| Compound | Space group | Case | Theory | Remark | Result | measured |
|---|---|---|---|---|---|---|
| HfVS2Te2 | P2/m | sheet, 1 layer | r2SCAN | - | work function 5.26 eV | - |
| monoclinic Ga<sub>3</sub>P<sub>2</sub>As | No. 12 | (001) slab, 10.0 Å film | HISS+SOC | doubtful | work function 4.59 eV | - |
| orthorhombic HfTiSi<sub>2</sub>O<sub>8</sub> | No. 44 | - | r2SCAN | - | calculated E<sub>g</sub> 2.31 eV | - |
| tetragonal La<sub>2</sub>Y<sub>4</sub>Sn<sub>3</sub>O<sub>2</sub> | No. 139 | (101) slab, 13.7 Å film | vdW-DF2 | - | DOS near E<sub>F</sub> (about ±0.2 eV) 0.695 states/eV per atom | - |
| CsYZnSe3 | Cmcm | N substituting for Se (4-fold site), 1 in 18 | r2SCAN | - | a-axis lattice constant 4.121 Å; unit-cell parameter b 16.09 Å; lattice constant c 10.77 Å; average distance from the dopant site to its 4 nearest neighbors 2.171 Å; ΔV<sub>atom</sub>/V<sub>atom</sub> -2.602 % | - |
| alpha-cristobalite GeO2 | P41212 | Ti substituting for Ge, 1 in 8 | HSE12 | - | calculated largest eigenvalue gap in the neighborhood of the Fermi level 6.186 eV; calculated ε(lowest unoccupied) − ε(highest occupied) 6.186 eV | undoped GeO2 (rutile, P42/mnm): band gap = 4.68 eV |
| YRh4Ga6 | P-6m2 | Pt substituting for Rh (9-fold site), 1 in 12 | SCAN+rVV10 | - | DOS near E<sub>F</sub> (about ±0.4 eV) 0.361 states/eV per atom | - |
| ZnLuAlSeTe3 | P1 | - | r2SCAN | - | cell volume per atom 32.5 Å^3/atom | - |